DFT results

Crystal	Symmetry	Case	Functional	Remark	Result	expt.
CrFeBr6	-	2D form, isotropic in-plane strain of -1.6%	PBEsol	not the ground state	maximum site-projected spin moment 3.750 μB; strain energy 2.588 meV/atom; average in-plane stress (tensile positive) -0.597 N/m	-
monoclinic InGaAlP3	Cm, #8	ε_biax = +1.6% in the (100) plane, all other strains zero	PBEsol	-	calculated direct band gap 1.395 eV	-
hexagonal indium mononitride	-	-	HSE06	-	calculated direct band gap 0.554 eV	band gap 0.7 eV (approximate)
monoclinic TlCrO2F2	P2_1/m, #11	-	r²SCAN	-	magnetization M 0.00 μB per atom	-